Computed values

NbPdSi [Pnma, #62], under biaxial strain of -2.4% in the (010) plane by PET-OMAD-S (machine-learned potential) → E(ε) − E(0) 14.24 meV per atom, avg. in-plane stress (+ = tension) -6.644 GPa
Pb$_{2}$YNbO$_{6}$ [C2/m, #12], under biaxial strain of +2.4% in the (001) plane by HSE06 hybrid DFT → computed bandgap 3.10 eV
ordered LiAl$_{0.5}$Ga$_{0.5}$Te$_{2}$ [Pc, #7] by PET-OMat-S (machine-learned potential) → atomic volume 30.7 Å³ per atom
RhNiZnGa [F$\bar{4}$3m, #216], under biaxial strain of +1.2% in the (110) plane by OFR2 → atomic volume 12.7 Å³ per atom